Computed values

NbO2I (P21/m) was studied in r2SCAN+rVV10, where its volume equals 19.3 Å³ per atom.
Within r2SCAN meta-GGA, YHgTlPb (P42/mmc) is found to have a formation energy of -0.38 eV per atom.
TcRuAl2 (P4/mmm) was studied in DFT (PBEsol), where its density equals 7.73 g/cm³ and its states at Fermi level equals 0.41 per eV per atom.
Within r2SCAN meta-GGA, CaAlSi (P-6m2) is found to have a volume of 22.3 Å³ per atom.
K2NiF4-type Sr2SnO4 (I4/mmm) was studied in B3LYP, where its formation energy equals -2.52 eV per atom.
Experimentally, Ca2CuO3 (Immm) has an ordered moment of 0.1 μB (for Cu, approximate value). Ca2CuO3 (Immm) was studied in rev-vdW-DF2, where its largest atomic moment equals 0.24 μB, its magnetisation equals 0.00 T and its lead of parallel spins over the best other order equals -9.7 meV per magnetic atom.
In experiments on NaSbO3 (R-3), the band gap is 3.6 eV (ilmenite). Within HSE06 hybrid DFT, ilmenite NaSbO3 (R-3) is found to have a calculated least direct gap of 4.86 eV.
CaMg2As2 (P-3m1) was studied in r2SCAN, averaged at 300 K, where its mean hole mass equals 0.43 mₑ.
Within r2SCAN, of the electrons alone, RbYSe2 (R-3m) is found to have a refractive index of 2.220 and a birefringence of 0.253.
Sr3Al4Ge4 (Immm) was studied in r2SCAN meta-GGA, where its width of the hyperbolic range of photon energy equals 0.00 eV, its chroma C* equals 7, its lightness L* equals 71, its redness a* equals -2, its yellowness b* equals -7 and its least plasma energy over polarisations equals 2.73 eV.
Within r2SCAN meta-GGA, Rb2PdF6 (Fm-3m) is found to have a formation energy of -2.34 eV per atom.
Ti2B2O (P-6m2) (compare: mixture) was studied in DFT (PBE), where its volume in PBE equals 9.17 Å³ per atom and its formation energy in PBE equals -1.602 eV per atom.